Calculated properties

r2SCAN+rVV10 predicts that the reaction PH3(g) → PH2* + H* (dissociative adsorption) at the two atoms of one dimer (bare Si and bare Si) on clean Si(001)-2x1, one Ge in the nearest non-bonded like site of the top layer (2.36 nm² slab cell) has a R(P-Si) in the transition-state geometry, new bond of 2.28 Å, a R(H-Si) in the transition-state geometry, new bond of 2.04 Å, a TS bond length of the P–H bond that is cleaved of 1.58 Å and a ν_i(TS), lower bound of 919 1/cm.
r2SCAN+rVV10 gives the reaction PH2C(CH3)3(g) → PHC(CH3)3* + H* (dissociative adsorption) at two neighbouring rebonded atoms at a step's foot (bare Si and bare Si) on otherwise H-covered Si(001)-2×1 with rebonded SB steps (4.73 nm² cell) a R(P-Si) in the transition-state geometry, new bond of 2.24 Å, a R(H-Si) in the transition-state geometry, new bond of 1.95 Å, a TS bond length of the P–H bond that is cleaved of 1.63 Å and a ν_i(TS), lower bound of 656 1/cm.